{"formula": "VZrGe(001)", "sg": "I4/mmm", "case": "7.2 Å thick film", "xc": "mBEEF", "density of states within about 0.2 eV of the Fermi level [states/eV per atom]": 0.776}
{"formula": "MoRh4Pt4", "sg": "I4/mmm", "case": "(100) surface, 8.2 Å film", "xc": "MS-B86bl", "density of states within about 0.2 eV of the Fermi level [states/eV per atom]": 1.506}